First-principles data

Task: estimate the r²SCAN result for Sc2Ni3Ru (R-3m).
Answer: Sc-3d N(E_F) per eV per Sc atom 0.54, Ni-3d N(E_F) per eV per Ni atom 0.80 and Ru-4d N(E_F) per eV per Ru atom 0.97